## CsCl-type UAs (110), 9.8 Å slab
DFT (LDA) results
electron work function: 3.74 eV

## In2Ge (Fm-3m)
DFT (r2SCAN) results
lattice parameter a: 6.828 Å
theoretical density: 6.306 g/cc
average nearest-neighbor distance ⟨d_NN⟩: 2.957 Å
shortest interatomic distance: 2.957 Å

## CaNi2SiAs (I4mm, no. 107), P(As), substituted fraction x = 1/5
DFT (r2SCAN) results
DOS near E_F (about ±0.4 eV): 0.586 states/eV per atom

## cubic Laves phase TiCo2, Mo(Co), substituted fraction x = 1/16
DFT (LDA) results
DOS near E_F (about ±0.4 eV): 1.394 states/eV per atom

## Ta2Ni3Rh (Amm2, no. 38)
optPBE-vdW results
DOS near E_F (about ±0.4 eV): 0.590 states/eV per atom

## W2B (I4/mcm), Sr substituting for W, 1 in 16
DFT (r2SCAN) results
energy of substitution: 5.86 eV

## Pt5AlSn (P4/mmm), neutral Pt-on-Sn antisite, 28-atom cell, from the pure elements
AM05 results
remark: doubtful: it includes the strain energy of another functional's geometry
formation enthalpy: 2.08 eV

## LaPd3In2 (P6_3/mmc, no. 194), neutral V(In), 36-site supercell, all Δμ = 0 relative to the elemental phases
vdW-DF-C09 results
remark: doubtful: it includes the strain energy of another functional's geometry
formation enthalpy: 2.31 eV